Computed values

| Formula | Symmetry | Theory | Volume [Å³ per atom] |
|---|---|---|---|
| WTa2 | P-3m1 | DFT (PBEsol) | 16.9 |